## Sc2TcAu (space group Fm-3m)
DFT (r2SCAN) results
net magnetic moment μ: 0.0 μ_B/atom

## Fe3GaC (space group R-3m)
DFT (r2SCAN) results
transport spin polarization: 0.0 %
smallest unscreened plasma frequency for any polarisation direction: 1.69 eV
maximum plasma frequency over all directions: 1.69 eV
ρλ figure of merit: 32.3 10⁻¹⁶ Ω m²
minimum ρλ over the transport axes: 32.1 10⁻¹⁶ Ω m²
ρ × λ (worst-case axis): 32.5 10⁻¹⁶ Ω m²

## ThAu2 (space group P6/mmm)
DFT-PBEsol results
ρ_max/ρ_min over crystal directions: 1.28
smallest principal value of the phonon-limited resistivity tensor at room temperature: 15.81 μΩ-cm
electrical resistivity of a square nanowire 8 nm wide at room temperature: 25.7 μΩ-cm
Drude relaxation time at room temperature: 12.2 fs
ħω_p (PBEsol): 4.67 eV
electron-phonon resistivity at 77 K in the Ziman approximation: 4.06 μΩ-cm

## BaCuSn2 (space group #63)
r2SCAN+rVV10 results
flat-surface solar absorptance: 47 %
negative of the ratio of the real to the imaginary part of the permittivity at 633 nm: 0.00
R(633 nm): 49 %
visible light transmittance of a film 10 nm thick: 31 %
reflectance difference between polarizations at 633 nm: 8 points
plasma frequency anisotropy ωp,mid/ωp,max along the principal axes: 0.96

## LiN3Si2 (space group #36)
rev-vdW-DF2 results
density: 2.97 g cm⁻³
energy above the lowest-energy combination of other phases: -109 meV atom⁻¹

## NiP4Si3 (space group #215)
hybrid DFT (HSE06) results
calculated minimum vertical gap between the valence and conduction bands: 1.25 eV

## AsNiZn (space group #216)
DFT-PBEsol results
smallest principal value of the phonon-limited resistivity tensor at room temperature: 13.19 μΩ-cm
ρ_max/ρ_min over crystal directions: 1.00
electron-phonon resistivity at 77 K in the Ziman approximation: 2.31 μΩ-cm
phonon-limited (1/ρ)(dρ/dT) at room temperature: 0.36 % per K
Drude relaxation time at room temperature: 9.3 fs
ħω_p (PBEsol): 6.33 eV

## F5K3Pd (space group #12)
hybrid DFT (HSE06) results
calculated energy gap: 3.6 eV